Formula  Symmetry  Functional  Magnetic anisotropy constant [MJ/m³]  Magnetic anisotropy energy [meV per magnetic atom]  Magnetic anisotropy field [T]  Magnetic hardness parameter  Bound on the energy product [kJ/m³]  Spin magnetisation [T]
Mn2RhPd9  P4/mmm  r2SCAN + spin-orbit coupling  0.21  0.12  0.65  0.63  133  0.82